First-principles data

rev-vdW-DF2//r²SCAN+rVV10 run on Si(111) with one H bonded to every outermost Si atom, etch step (*Si)GeF3 + F2(g) → *SiF + GeF4(g) (F2 breaking the last Ge-Si back bond), 1.15 nm² supercell (remark: not checked against measurements) finished: ΔE (separated reactants → separated products) = -5.95 eV